## orthorhombic BiIn₂Te (space group Cmcm, no. 63)
r²SCAN+D4 results
density of states within about 0.2 eV of the Fermi level: 0.283 states/eV per atom

## orthorhombic Al₃PtRhRu (space group Amm2, no. 38), (0 1 0) face, 6.2 Å film
HSEsol results
remark: doubtful
work function: 4.87 eV

## rhombohedral AlLuMgO₄ (space group R3m, no. 160), (112̄0) face, 6.7 Å film
r²SCAN+D3(BJ) results
surface energy: 1.48 J/m²

## monoclinic MoS₃SeSn (space group C2/m, no. 12), 2D sheet, 1 layer
rVV10 results
density of states within about 0.2 eV of the Fermi level: 0.411 states/eV per atom

## triclinic CsMnTe₂ (space group P1̄, no. 2), point defect Mg_Mn, 1 in 8
r²SCAN results
substitution energy: -0.21 eV

## monoclinic C₂Ge₅SiSn₂ (space group Cm, no. 8)
PET-OMAD-S (machine-learned potential) results
volume: 19.3 Å³ per atom

## YPd2Zn4 (space group P42/mnm), (100) surface, 7.3 Å film
optB88-vdW results
calculated band gap: 0.00 eV

## A15 AuV₃ (space group Pm3̄n, no. 223), point defect Cd_V, 1 in 24
r²SCAN results
lattice constant a: 4.862 Å
mean distance from the doped site to its 14 nearest neighbours: 2.879 Å
change in volume per atom: 1.344 %